Task: estimate the HSE06-D3//r2SCAN+rVV10 result for HF/a-HfO2, clean amorphous surface (associative (non-dissociative) adsorption at 0.84 nm⁻²) (remark: not checked against measurements; one small patch, and a learned potential made the glass; at best metastable, as a reacted form is lower in r2SCAN+rVV10).
Answer: ΔE_ads (negative means binding) -0.70 eV

Q: What does r2SCAN+rVV10 give for pyridine adsorbed on Si(111), with one Cl on each top Si atom (coverage 0.87 per nm², intact) (remark: not checked against measurements)?
A: The ΔE_ads (negative means binding) is -0.31 eV.